- orthorhombic ZnHg₂SeTe₂(100) surface (Imm2), film thickness 4.4 Å: LDA ionization energy 5.41 eV
- NaCuO2 (C2/m), (010) surface, 8.3 Å film: HSEsol ionization energy 4.86 eV
- InGaS3 (Cm), (010) surface, 3.8 Å film: HSE06@PBE ionization energy 6.93 eV
- trigonal Al₂AsBi(112̄0) surface (P3m1), film thickness 12.8 Å: B3LYP ionization energy 4.89 eV